Simulation summary

zincospiroffite (Zn2Te3O8) was studied in Boltzmann equation in the hybrid HSE06, where its share of the lattice thermal conductivity that is tunnelling between modes at 300 K by the Boltzmann equation in HSE06 equals 29.20 %, its ratio of the best direction's lattice thermal conductivity to the worst's at 300 K by the Boltzmann equation in HSE06 equals 1.78, its lattice thermal conductivity in its worst direction at 300 K by the Boltzmann equation in HSE06 equals 1.14 W/(m K), its mean width of the phonons, as a share of their frequency, at 300 K by the Boltzmann equation in HSE06 equals 4.29 %, its mean lattice thermal conductivity at 300 K by the Boltzmann equation in HSE06 equals 1.50 W/(m K) and its mean lattice thermal conductivity in HSE06 at 300 K in grains of 20 nm equals 1.11 W/(m K). BaMn2CmO6 in P4/mmm was studied in r2SCAN+U, where its density equals 8.33 g/cm³, its energy above competing phases equals 32 meV/atom and its states at Fermi level equals 0.09 per eV per atom. a (011)-oriented Ag2CdGeS4 surface in Pna2_1 was studied in r²SCAN, where its surface energy equals 0.40 J/m2. SrZnCr(PO4)2 in P-1 was studied in Boltzmann equation in r2SCAN+U (remark: without scattering by spins), where its ratio of the best direction's lattice thermal conductivity to the worst's at 300 K by the Boltzmann equation in r2SCAN+U equals 1.65, its lattice thermal conductivity in its worst direction at 300 K by the Boltzmann equation in r2SCAN+U equals 1.39 W/(m K) and its mean lattice thermal conductivity in r2SCAN+U at 300 K equals 1.90 W/(m K).